crystal	symmetry	case	functional	remark	static dielectric constant
Zn6SeTe5	Pmm2	-	PBEsol	doubtful	11.5
Na6O2S	P-31m	-	r2SCAN	-	7.2
Sr2ZnO2Br2	C2/m	+1% biaxial strain in the (100) plane, other dimensions held	PBEsol	-	12.7
CsNaAg2Te2	P-3m1	-	PBEsol	doubtful	15.4